Simulation summary

Formula, Symmetry, Case, Method, Remark, Result
In2SeS, -, "sheet, parallel-stacked bilayer, S on top of Se", r²SCAN+rVV10, -, calculated energy gap 1.74 eV
aluminum gallium nitride (AlGaN2), P3m1, 3/3 superlattice, r2SCAN, -, "reciprocal of the direction-averaged inverse hole effective mass 0.694 mₑ; shear modulus (VRH average) 122.4 GPa; Young's modulus E in the Hill approximation 306.3 GPa; Poisson's ratio (Voigt–Reuss–Hill average) 0.251; hardness (Vickers, empirical estimate) 18.49 GPa; longitudinal sound velocity vl (polycrystalline) 8.808 km s⁻¹"
HfRh2AsP, P3m1, 3 + 3 superlattice, PET-OMat-S (machine-learned potential), -, mean atomic volume 16.6 Å³/atom
Cr-In compound Cr4In, I4/m, -, PET-OMat-S (machine-learned potential), not the ground state, mean atomic volume 13.3 Å³/atom
yttrium lutetium bismuth oxide (YLuBi2O8), P-1, 2/2 superlattice, HSE06, doubtful: the cell may not be fully relaxed, ⟨dNN⟩ 2.062 Å; average distance from Lu to its 8 nearest neighbors 2.343 Å; average distance from Y to its 8 nearest neighbors 2.369 Å
lead tin selenide (PbSnSe2), -, "sheet, bilayer, one layer rotated by 180°, Pb directly above Se", LDA, doubtful, electron work function 5.47 eV
Ti-Mo compound TiMo, Pmmm, 1/1 superlattice, PET-OMAD-S (machine-learned potential), -, mean atomic volume 15.7 Å³/atom
NaLiPbGeBr3Cl3, R3, 2 + 2 superlattice, PBEsol, -, mean atomic volume 27.2 Å³/atom